The ligand transfer F* + Hacac → acac* + HF, which hands acac to a top Zr atom (originally bonded to 6 F) on β-ZrF4(100) (1.54 nm² cell) was studied in r2SCAN+rVV10 (remark: not checked against measurements), where its adsorption energy before reaction (negative if bound) equals -1.93 eV, its reaction energy (from the separated reactants to the separated products) equals -0.99 eV, its reaction energy (from the separated reactants to the adsorbed products, before desorption) equals -1.51 eV, its desorption energy of the gaseous product equals 0.52 eV and its reaction energy (from the separated reactants to the separated products, in the surface's lowest form found) equals -1.09 eV.
Within r2SCAN+rVV10, the reaction HF(g) → HF(surface, split or whole) on rearranged OH-bearing amorphous Al₂O₃ surface at an adsorbed HF coverage of 3.6 nm⁻² (1.11 nm² cell) (remark: not checked against measurements; a rebuilt layer, which a real surface needn't reach; one patch of a glass that a learned potential made) is found to have a mean reaction energy (from zero up to this coverage) of -1.53 eV and a mean reaction energy (from 1.8 per nm² up to this coverage) of -1.45 eV.
Within rev-vdW-DF2 on r2SCAN+rVV10 geometries, one Ne atom in TiO₂ with an amorphous structure (at one cell's lowest site, centred 2.33 Å from the nearest atom of the undisturbed glass, closest contact Ne to O 2.44 Å) (remark: not checked against measurements; a learned potential made the glass) is found to have a solution energy (from the free gas, negative if bound) of 0.35 eV.
Within r2SCAN meta-GGA, an In atom (neighbours O at 2.06, 2.07, 2.13, 2.20 and 2.40 Å; nearest metal Ga at 3.14 Å; 5.38 Å from the defect) at an O vacancy holding one H (charge 0; as H on metal; the missing O was bonded to 1 In, 1 Ga and 2 Zn; nearest metals Ga at 1.9 Å, Zn at 2.0 Å, In at 2.2 Å, Zn at 2.7 Å and Ga at 3.5 Å) in low-density a-InGaZnO₄ model with ρ = 5.53 g·cm⁻³ (remark: not checked against measurements; a learned potential made the glass; it may ionize in a larger cell; this method's Ga and In couplings were 30 to 70% too small in two measured radicals; the isotropic part lacks core polarization; this form is never the stable one in HSE06) is found to have an isotropic ¹¹⁵In hyperfine coupling of 188 MHz, a principal ¹¹⁵In hyperfine value (smallest in size) of 186 MHz, a principal ¹¹⁵In hyperfine value (middle in size) of 186 MHz and a principal ¹¹⁵In hyperfine value (largest in size) of 191 MHz.
the gas-phase ion-pair formation e⁻ + SiMe2(NHSiMe3) → SiMe2⁻ + NHSiMe3⁺ (rearranged) + e⁻ was studied in PBE0-D3(BJ)//ωB97X-D3(BJ) (remark: not checked against measurements), where its thermochemical threshold energy at 0 K equals 8.89 eV.
PbSnO₃ with the perovskite structure (stress-free, space group R3c) was studied in r2SCAN+rVV10 (remark: not checked against measurements), where its share of O in the valence band edge equals 0.74, its share of Pb in the valence band edge equals 0.24, its share of Sn in the conduction band edge equals 0.52 and its share of O in the conduction band edge equals 0.44.
Zn6 cluster on H-terminated Si(111) (one H per top Si atom) (lowest form found, unreacted with the surface) was studied in r2SCAN+rVV10 (remark: this method missed its lab check; a larger cell may hold a lower, longer shape; rests on an intact structure that is metastable against reacting with the surface), where its binding energy per atom against isolated adatoms (positive if bound) equals 0.38 eV, its energy to detach one atom as an isolated adatom equals 0.57 eV, its energy per atom relative to the bulk metal equals 1.21 eV, its binding energy per atom against free atoms (positive if bound) equals 0.48 eV, its energy to split into adsorbed clusters of 4 and 2 atoms equals 0.77 eV and its energy to split into adsorbed clusters of 3 and 3 atoms equals 0.91 eV.
Within RPBE//r2SCAN+rVV10, an inhibitor layer of tris(dimethylamino)(methyl)silane (bound by SiMe(NMe2)3 → SiC5H15N2* + C2H6N*) on bare Mo(110) (1.54 nm² cell) (remark: r2SCAN+rVV10 missed its lab check on layers' densities and losses) is found to have a reaction energy per added molecule (from 0 to 0.7 per nm²) of -0.89 eV, a reaction energy per added molecule (from 0.7 to 1.3 per nm²) of 0.52 eV and a reaction energy per added molecule (from 1.3 to 2 per nm²) of 6.22 eV.
Within harmonic transition-state theory on RPBE//rev-vdW-DF2, the reaction cymene* + O* → cyclo[C(CH(CH3)2)CHCHC(CH2)CHCH]* + OH* on Ru(0001) (cymene: p-cymene) is found to have a log10 of the forward rate constant in s⁻¹ (200 °C, per site at unit coverages) of 1.3, a log10 of the forward rate constant in s⁻¹ (300 °C, per site at unit coverages) of 3.4, a log10 of the forward rate constant in s⁻¹ (400 °C, per site at unit coverages) of 4.9 and a log10 of the backward rate constant in s⁻¹ (300 °C, per site at unit coverages) of 4.5.
An In atom (bonded to 6 O; 3.61 Å from the defect) at interstitial H (charge -1; as H on metal; nearest metals In at 1.9 Å, In at 2.2 Å, In at 2.6 Å, In at 3.2 Å and In at 3.3 Å) in non-crystalline In–Ga–Zn oxide with [In]:[Ga]:[Zn] = 10:1:1 was studied in r2SCAN meta-GGA (remark: not checked against measurements; a learned potential made the glass; usually not the lowest form at this charge; without the cell's charged background, about 0.2 eV higher per unit of positive charge; with the core hole its sign may differ), where its initial-state In 1s binding-energy shift (relative to its element's mean in the defect-free film) equals 0.04 eV and its initial-state In 1s binding-energy shift (relative to the same atom without the defect) equals 0.01 eV.
Within HISS, oxygen vacancy in amorphous mixed In–Ga oxide, metal ratio In:Ga = 3:1 (180-atom sample no. 2, Fermi level at the conduction band minimum, against ½O2) (remark: a learned potential made the glass; not checked against measurements) is found to have a formation energy at the most stable site (charge +2) of 2.17 eV and a formation energy at the most stable site (charge 0) of 3.07 eV.
Within r2SCAN+rVV10//rev-vdW-DF2, NH₃(ads) → NH₂(ads) + H(ads) on CoAl(110) with mixed Al/Co termination (remark: not checked against measurements; the slab's lower magnetic state isn't used) is found to have a reaction energy (each species adsorbed separately) of -0.46 eV.
Within r2SCAN + a Boltzmann size-effect model, 4H hexagonal metallic silver ((11-20) top surface, current along [1-100], single crystal with fully diffuse surfaces) is found to have a thin-film resistivity at 295 K (5 nm thick) of 12.1 μΩ cm, a thin-film resistivity at 295 K (10 nm thick) of 7.28 μΩ cm and a thin-film resistivity at 295 K (20 nm thick) of 4.63 μΩ cm.
gaseous SnF3(C2H4) (name: (ethylene)trifluorotin) was studied in ωB97M-V//ωB97X-D3(BJ) (remark: not checked against measurements), where its adiabatic ionization energy equals 8.05 eV.
the gas-phase reaction GaCl(NMe2)2 → GaCl(NMe2) + NMe2 was studied in r2SCAN-D4//PBE0-D3(BJ) (remark: not checked against measurements), where its bond dissociation enthalpy at 298 K equals 275.4 kJ/mol.
Within HSE06-D3(BJ)//r2SCAN+rVV10, the reaction [C5H13O2Si]* + Ru(tmm)(CO)3 → [C5H13O2Si]Ru(tmm)(CO)2* + CO (Ru(tmm)(CO)3 = tricarbonyl(trimethylenemethane)ruthenium) at a full inhibitor layer of trimethoxy(propyl)silane (bound by Si(nPr)(OMe)3 + H* → SiC5H13O2* + CH4O; 2.8 per nm²), less one molecule per cell, on amorphous SiO2 with 4.1 OH per nm² (1.45 nm² cell) (remark: not checked against measurements; an unconfirmed saddle; one patch of a glass that a learned potential made; the slab has a lower form) is found to have a transition-state energy (relative to the separated reactants) of 1.37 eV and an activation barrier (from the adsorbed state) of 2.21 eV.
the C11b MoSi2(110) / one sheet of h-BN / C11b MoSi2(110) junction (listed from the bottom up, matched at 1:3:1 surface cells, strained by up to 2.2%, close-packed rows parallel, taking the sheet's zigzag rows) was studied in r2SCAN+rVV10 (remark: an idealized interface), where its interlayer spacing (between the lower MoSi2 and the h-BN) equals 2.74 Å, its shortest Si-B distance (between the lower MoSi2 and the h-BN) equals 3.07 Å, its shortest Si-N distance (between the lower MoSi2 and the h-BN) equals 2.74 Å, its shortest Mo-B distance (between the lower MoSi2 and the h-BN) equals 3.08 Å and its shortest Mo-N distance (between the lower MoSi2 and the h-BN) equals 2.58 Å.
an isolated slab with 8 metal-atom layers built from bulk ferroelectric Pca21 Hf₀.₅Zr₀.₅O₂ in the (101) orientation (polar axis c, Hf and Zr in alternate planes, with 1 H2O taken up on each face per 37 Å² cell) was studied in PBEsol on r2SCAN+rVV10 geometries (remark: not checked against measurements; includes the effect of the field from its faces' net charge; it may have no barrier to the lower form; only metastable), where its excess energy per surface area (mean of both faces, relative to the crystal and free H2O at 0 K) equals 0.869 J/m² and its energy relative to the bulk monoclinic (P21/c) phase and free H2O at 0 K equals 304.7 meV per cation.
Within r2SCAN + T-matrix and Boltzmann transport, H_P in InP (indium monophosphide) (neutral, H relaxed off the site, like an interstitial beside a vacancy, 1e20 defects/cm³) (remark: this method missed its lab check) is found to have a mean phonon-defect scattering rate from the mass change alone (0.5 THz) of 0.0034 ns⁻¹, a mean phonon-defect scattering rate from the mass change alone (1 THz) of 0.064 ns⁻¹, a mean phonon-defect scattering rate from the mass change alone (1.5 THz) of 0.49 ns⁻¹, a mean phonon-defect scattering rate from the mass change alone (2 THz) of 2.6 ns⁻¹ and a mean phonon-defect scattering rate from the mass change alone (3 THz) of 2.6 ns⁻¹.
an extra Li atom in amorphous SiOₓ with x = 1.75 (charge +1, mean over cells) was studied in r2SCAN+rVV10 on r2SCAN geometries (remark: not checked against measurements; the glass is a bond-switching model), where its barrier to migrate 10 Å from its lowest site equals 0.71 eV.
Within PBE0-D3(BJ)//ωB97X-D3(BJ), the gas-phase dissociation WF(NH2) → W(NH2) + F (remark: not checked against measurements; a ground state's spin is unsure) is found to have a bond dissociation energy at 0 K of 5.96 eV.
Within r2SCAN + SOC + Boltzmann transport with a constant relaxation time, LuRuB4 [Pbam] (r2SCAN structure, axes c < a < b) (remark: the same calculation in r2SCAN missed its lab check on Hall coefficients for a constant mean free path) is found to have an ordinary weak-field Hall coefficient at 295 K (negative if electron-like) (field along a) of -4.10 ×10⁻¹⁰ m³/C, an ordinary weak-field Hall coefficient at 295 K (negative if electron-like) (field along b) of -4.26 ×10⁻¹⁰ m³/C, an ordinary weak-field Hall coefficient at 295 K (negative if electron-like) (field along c) of -9.88 ×10⁻¹⁰ m³/C and an ordinary weak-field Hall coefficient at 295 K (negative if electron-like) (averaged over directions) of -6.08 ×10⁻¹⁰ m³/C.
the gas-phase EI fragmentation WBr₃ + e⁻ → [WBr₂]⁺ + Br + 2e⁻ was studied in CCSD(T)//ωB97X-D3(BJ) (remark: not checked against measurements), where its thermochemical threshold energy at 0 K equals 11.57 eV.
Within ωB97M-V//r2SCAN+rVV10, HexSH adsorbed on amorphous HfO2 with 6.7 OH per nm² (coverage 0.84 per nm², intact) (remark: not checked against measurements; one small patch, and a learned potential made the glass) is found to have an adsorption energy (negative if bound) of -1.34 eV.
Within r2SCAN+rVV10, Ruᵢ in GaSb (gallium(III) antimonide) (remark: the guest may have taken a host atom's site) is found to have a Bader charge of the Ru atom (defect charge +1) of -0.38 e.
Within r2SCAN-D4//ωB97X-D3(BJ), electron-impact ion-pair formation from gas-phase IrF₃(OH) giving IrF₂(OH)⁺ and F⁻ (remark: not checked against measurements) is found to have a thermochemical threshold energy at 0 K of 10.41 eV.
The reaction Si-C + H2 → Si-H + H-C of one molecule with one Si-C bond in amorphous SiBCN (hydrogen content 8 at.%, cell composition Si₂₈B₂₄N₅₄C₈H₁₀) (lowest found in a search over such bonds) was studied in r2SCAN+rVV10 (remark: barely checked against measurements; the glass is a bond-switching model; this glass's gap and easiest reactions may be those of defects; probably about 0.2 eV too low, to judge by coupled cluster on molecules; the attacked bond doesn't fully break), where its transition-state energy (relative to the free gas and the empty glass) equals 0.81 eV.
Si in place of one Al atom 5.7 Å below the Al-terminated NiAl(100) surface was studied in rev-vdW-DF2, where its height of Si above the clean surface's top atoms equals -5.74 Å, its displacement of Si from the lattice site equals 0.02 Å, its distance from Si to the nearest Ni equals 2.41 Å, its distance from Si to the nearest Al equals 2.86 Å, its Bader charge of Si equals 0.23 e and its largest displacement of a host atom equals 0.08 Å.
the aqueous oxidation of the Si-H bond of Si-H at a corner of a ten-atom cage cut from silicon and capped with H, as on a (111) face (a cluster model of silicon) by peracetic acid (3 further explicit waters, etchant at 1 mol/L, one-step oxidation) was studied in PBE0-D3(BJ)/SMD//B3LYP-D4 (remark: this method missed its lab check; B3LYP-D4 and ωB97M-V disagree, so the saddle may be misplaced), where its Gibbs energy barrier at 25 °C (largest rise from the reactants or any minimum reached first) equals 104.9 kJ/mol and its log10 of the Eyring rate per bond in s⁻¹ (25 °C, 1 mol/L of etchant) equals -5.6.
an additional ruthenium atom in the amorphous Hf₂Si₂O₅N₂ matrix (charge +4, Fermi level at mid-gap, mean over cells' lowest sites) was studied in HSE06 on r2SCAN geometries (remark: not checked against measurements; a learned potential made the glass), where its solution energy (against a free Ru atom) equals -0.24 eV.
Within ωB97M-V/SMD//B3LYP-D4 with no outer waters and a literature proton hydration energy, the aqueous protolysis reaction [In(C₂H₈N₂)(H₂O)₄]³⁺ ⇄ [In(C₂H₈N₂)(OH)(H₂O)₃]²⁺ + H⁺ (ligand, in any protonation state: ethylenediamine) (remark: this method missed its lab check; the method's mean absolute error on like measurements is 4.1 log units) is found to have a pKa at 25 °C of -1.0 and a standard Gibbs energy of reaction at 25 °C of -5.9 kJ/mol.
Within r2SCAN meta-GGA, Al-doped 3C-SiC (F-43m) with 6.25% of the C sites substituted (3.0×10²¹ cm⁻³) (periodic array of neutral dopants, at the undoped r2SCAN lattice, no spin-orbit coupling) (remark: not checked against measurements; its carriers are neither clearly free nor bound) is found to have a shift of the conduction band edge on doping (aligned at the host's cores) of 0.037 eV, a spectral weight kept by the conduction band edge of 93 %, a share of the conduction band edge on Al of 4.6 % and a spin splitting of the conduction band edge (minority minus majority) of 0.041 eV.